Calculated properties

When Ca2RhH5 in I4mm, #107 is calculated with r2SCAN, the theoretical least direct gap is 0.88 eV.

We ran r2SCAN on ordered Sr0.8Ca0.2Mg in P4/mmm, #123 and found that its mean Bader basin volume (Sr) is 25.6 Å³, its mean Bader basin volume (Ca) is 18.9 Å³ and its mean Bader basin volume (Mg) is 47.4 Å³.

We ran r2SCAN on La3Ir2Ga4 in C2/m and found that its volume is 22.4 Å³/atom.

We ran r2SCAN on BaAg(SeO4)2 in P-1 and found that its electron density of states mass is 15 m_e, its effective density of conduction states at 300 K is 1.5e+21 per cm³, its distance to the next conduction band of its spin is 2.57 eV, its hole mass is 6.1 m_e, its hole density of states mass is 7.5 m_e and its effective density of valence states at 300 K is 5.2e+20 per cm³.

When Mg2Co3P in P6_3/mmc, #194 is calculated with r2SCAN + spin-orbit coupling, the orbital moments (spins along c, Co) is 0.072 μB and the orbital moments (spins along a, Co) is 0.056 μB.

We ran r2SCAN shifted to the HSE06 gap on CaGeSeO6 in P-31c, #163 and found that its refractive index at long wavelengths is 1.82, its electronic permittivity is 3.32, its refractive index at 589 nm is 1.85, its birefringence at long wavelengths is 0.053, its birefringence at 589 nm is 0.057 and its Abbe number is 50.

We ran r2SCAN on Th2PaN3 in C2/m, #12 and found that its formation energy is -1.75 eV/atom.

When (NH4)2CrO4 in C2/m is calculated with r2SCAN+rVV10, the mean electron effective mass is 3.70 m_e.